Simulation summary

1. a-SiO2 (4.1 OH/nm²) after the reaction O-H* + Mo(NMe2)4 → O-Mo(NMe2)3* + HNMe2, H2 adsorbed, surface cell area 1.45 nm²: r2SCAN+rVV10 (remark: one patch of a glass that a learned potential made; the adsorbed molecule has a nearly broken bond; the slab has a lower form) d_min(H_molecule–Mo_surface) 1.76 Å, Δd/d_0 of the molecule's most elongated H-H bond upon adsorption 23 %, Bader charge of the adsorbate -0.16 e
2. Al on the Si site at the (110) twin boundary in MnP-type NiSi, with 1.47 solute atoms per square nanometre: PBEsol + Landauer transport (remark: the same calculation in r2SCAN missed its lab check on pure metals' clean boundaries; may not be converged) segregation-induced change in GB specific resistance 0 fΩ m², resistance–area product (RA) 1.15 fΩ m², electron reflection coefficient R (mean) 41.5 %, specific Landauer conductance (per unit area) 0.3609 ×10¹⁵ S/m²
3. 4-layer stack of BN in Ab Ca Bc Cb stacking, atomic planes listed from the bottom, A/B/C for anions and a/b/c for cations: rev-vdW-DF2 with spin-orbit coupling (remark: not checked against measurements) ΔV (electrostatic potential averaged over atomic sites, layer 2 − layer 1, counted from the bottom) -108.0 mV, ΔV (electrostatic potential averaged over atomic sites, layer 3 − layer 2, counted from the bottom) -138.0 mV, ΔV (electrostatic potential averaged over atomic sites, layer 4 − layer 3, counted from the bottom) -30.5 mV
4. YF3(010), ligand transfer F* + BCl3 → Cl* + BFCl2, which hands Cl to a top Y atom (originally bonded to 8 F), 1.66 nm² cell: rev-vdW-DF2//r2SCAN+rVV10 (remark: not checked against measurements) E_ads of the reactant prior to reaction (more negative = stronger binding) -0.70 eV, ΔE (separated reactants → separated products) -0.39 eV, reaction energy to the adsorbed products, referenced to the separated reactants, excluding desorption -0.60 eV, ΔE_des of the gaseous product 0.21 eV
5. bare W(110) surface, reaction [C7H5O]* + HfCp(NMe2)3 → NMe2* + [C7H5O]Hf(C5H5)(NMe2)2* (HfCp(NMe2)3 = (cyclopentadienyl)tris(dimethylamido)hafnium) at a full inhibitor layer of benzaldehyde (bound by benzaldehyde → C7H5O* + ½ H2; 2.0 per nm²), surface cell area 1.48 nm²: rev-vdW-DF2//r2SCAN+rVV10 (remark: not checked against measurements) apparent activation energy relative to the separated reactants 1.02 eV, E_a from the adsorbed state 1.82 eV, reaction energy from the separated reactants to the adsorbed products -0.84 eV
6. Zr(NMe2)4 adsorbed on bare Ni(111), coverage 1.20 per nm², intact: r2SCAN+rVV10 shortest bond length between an Zr atom of the adsorbate and an Ni atom of the surface 2.51 Å, shortest bond length between an N atom of the adsorbate and an Ni atom of the surface 2.03 Å, largest change in zirconium-nitrogen bond length on adsorption 0.189 Å, largest change in carbon-nitrogen bond length on adsorption 0.027 Å
7. aqueous half-reaction [MoOF2(OH)(H2O)2] + e⁻ ⇌ [MoF2(OH)3(H2O)]⁻: PBE0-D3(BJ)/SMD//B3LYP-D4 with no outer waters and a literature proton hydration energy (remark: the same calculation in ωB97M-V/SMD missed its lab check; the method's mean absolute error on like measurements is 0.38 V; a structure keeps a stray imaginary mode) E° vs SHE -0.58 V
8. perovskite SrZrO3, (111) film at -2% biaxial strain, space group P21/c: r2SCAN+rVV10 (remark: not checked against measurements) average bond length at the Sr sites 2.631 Å, shortest Sr bond length 2.470 Å, ECoN(Sr) 7.6, maximum displacement of strontium atoms from their ideal sites 0.21 Å, average bond length at the Zr sites 2.085 Å, shortest Zr bond length 2.077 Å